First-principles data

low-density a-InGaZnO$_{4}$ (ρ = 5.53 g/cm³), O atom (of a hydroxyl; neighbours Ga at 1.87 Å (which has 4 O), In at 2.24 Å (6 O); H at 1.019 Å; 1.02 Å from the defect) at interstitial H (charge -1; as a hydroxyl; nearest metals Ga at 2.2 Å, Zn at 2.4 Å, In at 2.7 Å, Ga at 2.8 Å and Zn at 2.9 Å) by LAK on r2SCAN geometries (remark: such values missed their lab check; a learned potential made the glass; metals trap two of the electrons, and in HSE06 such forms are almost never as stable as charge +1; includes a lasting rearrangement of the glass) => quadrupole coupling C_Q of ¹⁷O 5.80 MHz, field-gradient asymmetry η 0.36